Computed values

GeSi5 in P21/m, monoclinic by DFT (PBEsol) => E_form 0.01 eV per atom
MnP-type CrP by PET-OMat-S (machine-learned potential) => E_form -0.56 eV per atom [experimental value: formation enthalpy = -0.5529 eV/atom (298 K, relative to red phosphorus)]
ZnCdMgO3 in Cm, monoclinic by DFT-LDA (remark: doubtful: it includes the strain energy of another functional's geometry) => E_form -1.79 eV per atom
W2S5O in I4/mmm, tetragonal by revTPSS (remark: doubtful: it includes the strain energy of another functional's geometry) => E_form -0.21 eV per atom
Sn2KSiP3 in Pmc21, orthorhombic by DFT (PBE) => E_form -0.20 eV per atom
Sn2GeSiO8 in Pm, monoclinic by WC (remark: doubtful: it includes the strain energy of another functional's geometry) => E_form -1.88 eV per atom
La4Zn8C4As3P in I4mm, tetragonal by MACE-MPA-0 (machine-learned potential) => E_form -0.24 eV per atom
MoWSe2Te2 in Pmn21, orthorhombic, nanosheet, 1-layer-thick film by PBE+D3(BJ) => E_form -0.23 eV per atom
PdPtSiGe in Pmc21 by DFT (PBE) (remark: doubtful: it includes the strain energy of another functional's geometry) => E_form -0.51 eV per atom
MnFeNi2 in P4/mmm by DFT (PBEsol) (remark: doubtful: it includes the strain energy of another functional's geometry) => E_form 0.03 eV per atom
NbY3O7 in Cmcm, orthorhombic by MACE-MPA-0+D3(BJ) (machine-learned potential) => E_form -3.52 eV per atom
Hg4Te3Se in P-43m by DFT-LDA => E_form -0.15 eV per atom
Pd2Co3NiO6 in C2/m by DFT (PBE) => E_form -0.84 eV per atom
Sn2Ge5Si in Pm by PET-OMAD-S (machine-learned potential) => E_form 0.06 eV per atom
InSc2N3 in P21/m, monoclinic by PET-OMat-S (machine-learned potential) => E_form -1.20 eV per atom
Sn2Pd2TaSc in R3m, rhombohedral by MACE-MPA-0 (machine-learned potential) => E_form -0.51 eV per atom
TaBiSe4 in P2/m, monoclinic by MACE-MPA-0 (machine-learned potential) (remark: doubtful: it includes the strain energy of another functional's geometry) => E_form -0.50 eV per atom
Al3NiPt in P3m1, trigonal by DFT (PBE) => E_form -0.80 eV per atom
AgO4I in I-42m, tetragonal by SevenNet-l3i5 (machine-learned potential) => E_form -0.08 eV per atom
Pd3Cs2Se4 in Fmmm, orthorhombic by DFT (PBEsol) => E_form -0.74 eV per atom
GaInSSe in Cm, monoclinic by PET-OMAD-S+D3(BJ) (machine-learned potential) => E_form -0.55 eV per atom
NbTaLi2O6 in R3, rhombohedral by BLYP (remark: doubtful: it includes the strain energy of another functional's geometry) => E_form -2.77 eV per atom
MoWN in R3m, rhombohedral by PET-MAD-S 1.6 (machine-learned potential) => E_form -0.32 eV per atom
Ti2Hf2CN in Cmmm, orthorhombic by DFT (PBE) => E_form -0.98 eV per atom
SnHfZr2Te8 in P2/m, monoclinic, nanosheet, 1-layer-thick film by PET-OMAD-S (machine-learned potential) (remark: doubtful: it includes the strain energy of another functional's geometry) => E_form -0.61 eV per atom
ullmannite-type PdSbS in P213 by DFT (PBE) => E_form -0.39 eV per atom
PtSSe in P21/m, monoclinic, nanosheet, 1-layer-thick film by PET-OMat-S (machine-learned potential) (remark: doubtful: it includes the strain energy of another functional's geometry) => E_form -0.38 eV per atom
rock-salt YAs in Fm-3m by MACE-MPA-0 (machine-learned potential) => E_form -1.56 eV per atom [experimental value: formation enthalpy = -77.4 kcal/mol (NaCl structure)]
CdAgSb3 in I4mm, tetragonal, nanosheet, 1-layer-thick film by MACE-MPA-0 (machine-learned potential) (remark: doubtful: it includes the strain energy of another functional's geometry) => E_form 0.16 eV per atom
MgZn3Si4N8 in P1 by MACE-MPA-0 (machine-learned potential) => E_form -0.94 eV per atom
WCu2P2Cl2 in Fmm2, orthorhombic, nanosheet, 1-layer-thick film by r2SCAN+D3(BJ) => E_form -0.07 eV per atom
NbTiZr4Hf2O16 in Imm2, orthorhombic by WC (remark: doubtful: it includes the strain energy of another functional's geometry) => E_form -3.39 eV per atom